Computed values

α-Al₂O₃ (0001) (hydroxylated, bridging OH: 15.3 nm⁻²), C atom (in a molecule with no bond to the surface; bonded to N and 3 C; one of 2 alike) of intact adsorbed SiH2(NHtBu)2, coverage 0.73 × 10¹⁴ cm⁻² / r2SCAN on r2SCAN+rVV10 geometries / Bader charge on C in the ground state 0.42 e / net Bader charge of the core-ionized carbon atom, core-hole charge included -0.69 e / core-hole-induced increase in the adsorbate's Bader electron count (overestimates CT) 0.07
[RuO(OH)₄](aq) + C₆H₈O₇ ⇌ [RuO₂(C₆H₆O₇)(H₂O)](aq) + 2 H₂O, ligand, in any protonation state: citrate / PBE0-D3(BJ)/SMD//B3LYP-D4 with 12 explicit outer waters (remark: not checked against measurements, and ωB97M-V/SMD's mean absolute error on binding constants is 2.5 log units; a structure keeps a stray imaginary mode) / log10 equilibrium constant (25 °C) 8.7
hexagonal boron nitride, O-for-N substitution adjacent to a Mg-for-B substitution, at the measured lattice, charge +1, spin 1/2, about Cs symmetry, nucleus: Mg with 1 O at 1.95 Å and 3 N at 1.95 to 2.12 Å, part of the defect, 1.95 Å from the atom with the most spin / HSE06 hybrid DFT (remark: the isotropic part lacks core polarization) / ²⁵Mg isotropic hyperfine coupling constant 10.4 MHz / anisotropic ²⁵Mg hyperfine coupling constant b (A∥ = a + 2b) -0.65 MHz
gaseous Pt(SiCl2CH3)(CH3)(CO)2 / ωB97X-D3(BJ) / electric dipole magnitude 4.10 D
reaction Rh(EtCp)(chd)* → Rh(cyclo[C(CHCH3)CHCHCHCH])(chd)* + H* on Rh(111) precovered with 1.3 (EtCp) per nm², 1.57 nm² cell, chd: 1,3-cyclohexadiene / rev-vdW-DF2 / d(C–H) at the transition state for the bond being cleaved 1.44 angstrom / absolute value of the transition-state imaginary frequency, frozen slab 835 1/cm / net atomic Bader charges summed over the adsorbate in the transition state 0.00 e / change in forward activation energy on including zero-point energy -0.17 eV
amorphous oxide with a metal composition of In:Ga:Zn = 4:1:1, O atom (bonded to 2 In and 1 Ga; 3.15 Å from the defect) at an O vacancy holding one H (charge +1; as H on metal; the missing O was bonded to 3 In; nearest metals In at 2.1 Å, In at 2.2 Å, In at 2.9 Å, In at 3.7 Å and In at 3.7 Å) / LAK on r2SCAN geometries (remark: such values missed their lab check; a learned potential made the glass) / C_Q (e²qQ/h) of ¹⁷O 3.64 MHz
melt-quenched amorphous InGaZnO₄ (quench rate 3 K/ps), Zn atom (bonded to 5 O; 2.98 Å from the defect) at interstitial H (charge +1; as a hydroxyl; nearest metals In at 2.6 Å, In at 2.6 Å, In at 2.6 Å, Zn at 2.7 Å and Zn at 3.0 Å) / r2SCAN meta-GGA (remark: not checked against measurements; a learned potential made the glass; without the cell's charged background, about 0.2 eV higher per unit of positive charge; with the core hole its sign may differ) / initial-state Zn 1s core-level binding energy shift relative to the Zn average in the defect-free film -0.10 eV / Zn 1s binding energy shift in the initial-state approximation, relative to the same atom without the defect 0.03 eV
AlAs (space group F-43m) doped with 6.8×10²⁰ cm⁻³ S occupying 3.12% of the As sublattice, periodically repeated neutral dopants, lattice constants fixed at the undoped r2SCAN values, no SOC / LAK on r2SCAN geometries (remark: not checked against measurements) / number of delocalised electrons contributed per dopant 1
polar o-ZrO₂ co-doped on the cation sublattice with Zn (3.12%) and Mo (3.12%), no applied stress, Zr₃₀ZnMoO₆₄ quasirandom supercell (one configuration), homogeneous reversal via polar-spacer layer interchange / r2SCAN meta-GGA (remark: the same calculation in r2SCAN+rVV10 missed its lab check; another path to the same state is lower; real films switch at far lower fields) / forward intrinsic coercive field (maximum-slope estimate from the switching path) 9.6 MV/cm / Ec,int from the path's maximum slope, backward direction 9.1 MV/cm
SiH₂I₂ on freestanding 1L-WS₂, non-dissociative adsorption, θ = 0.72 nm⁻² / r2SCAN+rVV10 / E_def(surface) 0.00 eV / molecular deformation energy on adsorption 0.00 eV / adsorbate-surface interaction energy E_int at the adsorbed geometry -0.42 eV / adsorption energy contribution from nonlocal vdW correlation -0.33 eV / change in zero-point energy upon adsorption 0.01 eV / largest harmonic wavenumber of the adsorbed species 2256 1/cm
Al(C₂H₅)₂* + CuCl* → Al(C₂H₅)₂Cl* + Cu* reaction on the θ phase of CuAl₂, (101) surface, Al/Cu-terminated / harmonic transition-state theory on optB88-vdW//rev-vdW-DF2 (remark: the same calculation in rev-vdW-DF2 missed its lab check on barriers; the saddle is only one stage's, and another may be higher; DFT didn't follow the whole path) / log10(kf/s⁻¹) at 200 °C, per site at unit coverages 11.9 / log10(kf/s⁻¹) at 300 °C, per site at unit coverages 11.9 / log10(kf/s⁻¹) at 400 °C, per site at unit coverages 11.8 / log10 of the reverse reaction rate per site in s⁻¹ at unit coverages and 300 °C 9.4
dissociation of adsorbed CH₂CH into CH₂C* and H* on Al-terminated Ni₂Al₃(10-11) / harmonic transition-state theory on optB88-vdW//rev-vdW-DF2 (remark: the same calculation in rev-vdW-DF2 missed its lab check on barriers) / log10(kf/s⁻¹) at 200 °C 6.2 / log10(kf/s⁻¹) at 300 °C 7.4 / log10(kf/s⁻¹) at 400 °C 8.3 / log10 of the reverse reaction rate per site in s⁻¹ at unit coverages and 300 °C 3.6
clean hexagonal La₂O₃(0001) slab, ordered monolayer of the sulfonic acid C12H26O3S (R-SO3H → RSO3* + H*, R = dodecyl, H* on a surface anion), molecules packed at 3.74 per nm², 2 to a cell / r2SCAN+rVV10 on rev-vdW-DF2 geometries (remark: not checked against measurements; includes a rearrangement of the surface) / reaction energy per molecule relative to the uncoated surface and gas-phase molecules (negative = favorable) -3.98 eV
(101) surface of α-cristobalite SiO₂ with 4.9 Q³ silanols/nm², band of the Si-O stretch of O bonded to Hf and Si (mixed with the Hf-O stretch of O bonded to Hf and Si; one mode per cell) at the reacting site after the step O-H* + Hf(MeCp)2Me(OMe) → O-Hf(MeCp)Me(OMe)* + MeCpH, 1.6 nm² surface cell / rev-vdW-DF2 (remark: such values missed their lab check in r2SCAN+rVV10; the product may have lower forms) / vibrational frequency in the harmonic approximation 1032 1/cm
O vacancy close to the GaN(1-100)/SiO₂ interface, 0.7 Å into the amorphous SiO2 from interface 1, total charge +2, reaction: H in the O vacancy + H on a nearby anion → the vacancy + H2 / r2SCAN + transition-state theory with a kT/h prefactor (remark: one path at one site in one model; the H2 is bound to the site; not checked against measurements) / log10 of the forward rate constant (s⁻¹) from the ZPE-corrected barrier at 125 °C 7.2 / log10 of the forward rate constant (s⁻¹) from the ZPE-corrected barrier at 400 °C 9.7 / log10 of the reverse-reaction rate per second with zero-point vibrational energy correction, 125 °C 3.3 / log10 of the reverse-reaction rate per second with zero-point vibrational energy correction, 400 °C 7.5
rhombohedral perovskite lanthanum aluminum oxide, Li-for-Al substitution / HSE06 hybrid DFT (remark: r2SCAN misplaces the host's 4f levels; the host's gap may be too narrow) / ε(2+/0) − Ev 0.46 eV / Ec − ε(2+/0) 5.02 eV / ε(0/2-) − Ev 0.75 eV / Ec − ε(0/2-) 4.73 eV
gaseous IrH(PF3)2, name: hydridobis(trifluorophosphine)iridium / binary-encounter-Bethe (BEB) theory on G0W0 levels//ωB97X-D3(BJ) (remark: not checked against measurements) / total ionisation cross section σ_ion for 70 eV electrons 18.8 Å² / total ionisation cross section σ_ion for 100 eV electrons 19.3 Å² / total ionisation cross section σ_ion for 200 eV electrons 16.7 Å² / total ionisation cross section σ_ion for 500 eV electrons 10.6 Å² / total ionisation cross section σ_ion for 1000 eV electrons 6.61 Å²
vanadium aluminum carbide (V₂AlC) (space group P6₃/mmc), In-for-C substitution / optB86b-vdW on r2SCAN geometries (remark: not checked against measurements) / In impurity formation energy, referenced to bulk In and diamond 8.81 eV
amorphous oxide with a metal composition of In:Ga:Zn = 2:1:2, In atom (neighbours O at 2.03, 2.13, 2.19 and 2.22 Å; H at 1.84 Å; nearest metal Zn at 3.12 Å; 1.84 Å from the defect) at an O vacancy holding one H (charge 0; as H on metal; the missing O was bonded to 2 In and 1 Zn; nearest metals Zn at 1.8 Å, In at 2.2 Å, In at 2.3 Å, Zn at 2.9 Å and Ga at 3.5 Å) / HSE06 on r2SCAN geometries (remark: a learned potential made the glass; it may ionize in a larger cell; this form is never the stable one in HSE06) / l = 0 component of the spin population in the atom's PAW augmentation sphere 0.028 electrons / p-electron spin moment of the atom within its PAW sphere 0.021 electrons / d-projected spin population within the atomic PAW sphere 0.003 electrons
cubic diamond (carbon), substitutional Ru dopant, charge -1, spin 1/2, about C3v symmetry, nucleus: Ru with 12 C at 1.81 to 2.58 Å, part of the defect and with the most spin / r2SCAN on HSE06 geometries (remark: not checked against measurements) / ¹⁰¹Ru NQCC (eQV_zz/h) -288 MHz
CdMg₃Te₄ (space group P-43m), Ge-for-Te substitution, alloy with ordered site occupancies / r2SCAN+rVV10 / nearest-neighbour Ge–Te distance, charge state +4 2.82 angstrom / displacement of Ge from the lattice site in charge state +4 2.29 angstrom / nearest-neighbour Ge–Cd distance, charge state +2 2.55 angstrom / displacement of Ge from the lattice site in charge state +2 2.30 angstrom
gas-phase dissociative ionization e⁻ + BMe3(PMe3) → BMe2(PMe3)⁺ + CH3 + 2 e⁻ / CCSD(T)//ωB97X-D3(BJ) (remark: not checked against measurements) / thermodynamic energy threshold E_thr at 0 K 8.44 eV
tetragonal strontium titanium oxide, Co-for-Ti substitution, charge 0, spin 1/2, about C1 symmetry, nucleus: O with 1 Co at 1.91 Å, 1 Ti at 1.98 Å and 4 Sr at 2.66 to 2.77 Å, 1.91 Å from the atom with the most spin / HSE06 hybrid DFT (remark: some of the distortion may be the host's own) / smallest-magnitude principal value of the ¹⁷O hyperfine tensor -4.56 MHz / principal component of A(¹⁷O) with the second-largest magnitude -5.22 MHz / ¹⁷O A-tensor eigenvalue of largest magnitude 15.0 MHz / core-polarization contribution to the ¹⁷O isotropic hyperfine coupling constant -6.72 MHz
HZO (HfZrO₄) (space group Pc), Ta-for-Hf substitution adjacent to a Sc-for-Hf substitution, polar orthorhombic phase, Hf and Zr in alternate (001) planes, charge +1, spin 1/2, about C1 symmetry, nucleus: Sc with 7 O at 2.11 to 2.42 Å, part of the defect, 2.16 Å from the atom with the most spin / DD-PBE0 on HSE06 geometries (remark: not checked against measurements) / ⁴⁵Sc quadrupolar coupling constant CQ -13.0 MHz